Simulation summary

| compound | space group | case | functional | remark | result |
|---|---|---|---|---|---|
| BaSr₂RhO₅ | Immm | (010) slab, film thickness 8.9 Å | optPBE-vdW | - | density of states within about 0.2 eV of the Fermi level 0.339 states/eV per atom; spin polarisation near the Fermi level -58.98 %; largest spin moment on one atom 0.752 μB |
| YScIr | Pnma | (001) surface, 12.8 Å film | HSE | - | density of states within about 0.2 eV of the Fermi level 0.696 states/eV per atom |
| LaAuInGa2 | Imm2 | - | r²SCAN | - | density of states within about 0.2 eV of the Fermi level 0.268 states/eV per atom |
| Cr₂ZrS₄ | C2/m | (001) slab, film thickness 16.2 Å | r²SCAN | - | density of states within about 0.2 eV of the Fermi level 0.455 states/eV per atom; spin polarisation near the Fermi level 47.04 %; largest spin moment on one atom 3.179 μB |
| YB4 | P4/mbm | (101) surface, 6.9 Å film | optB88-vdW | - | density of states within about 0.2 eV of the Fermi level 0.183 states/eV per atom |
| LaBi₃ | - | thin (100)-oriented layer, ~9 Å thick ({110} of the parent tetragonal lattice), outermost Bi replaced by Pb | HSE | doubtful | density of states within about 0.2 eV of the Fermi level 0.528 states/eV per atom |
| WMo2Si6 | Fmmm | - | rev-vdW-DF2 | - | density of states within about 0.2 eV of the Fermi level 0.076 states/eV per atom |
| Cu₂TiTe₃ | P2₁/m | two-dimensional (2D) nanosheet, 2 layers thick | rVV10 | - | density of states within about 0.2 eV of the Fermi level 0.269 states/eV per atom |
| Ca₂Pd₂In₃ | C2/m | (110) slab, film thickness 8.0 Å | HSE | doubtful | density of states within about 0.2 eV of the Fermi level 0.431 states/eV per atom |
| BaPt₂InSn | P2₁/m | (010) slab, film thickness 9.3 Å | r2SCAN+SOC | - | density of states within about 0.2 eV of the Fermi level 0.494 states/eV per atom |
| IrCo₄Pt | P3̄m1 | (101̄0) slab, film thickness 4.5 Å | HSE | - | density of states within about 0.2 eV of the Fermi level 0.264 states/eV per atom; spin polarisation near the Fermi level -0.35 %; largest spin moment on one atom 2.322 μB |
| Cu5Al2Si | I4/mmm | (100) surface, 9.4 Å film | r²SCAN | doubtful | density of states within about 0.2 eV of the Fermi level 0.364 states/eV per atom |
| Ta₂BP | P6₃/mmc | (112̄0) slab, film thickness 8.3 Å | r²SCAN | - | density of states within about 0.2 eV of the Fermi level 0.500 states/eV per atom |
| Y₂ZnIn | - | thin (110)-oriented layer, about 8 Å thick, with cadmium in place of the outermost indium | r²SCAN | doubtful | density of states within about 0.2 eV of the Fermi level 0.880 states/eV per atom |
| RuCuO₄ | - | thin (010)-oriented layer, ~9 Å thick ({100} of the parent tetragonal lattice), outermost O replaced by Se | r²SCAN | - | density of states within about 0.2 eV of the Fermi level 0.501 states/eV per atom |
| CaIrGaAl | C2/m | (001) slab, film thickness 21.3 Å | vdW-DF-cx | - | density of states within about 0.2 eV of the Fermi level 0.548 states/eV per atom |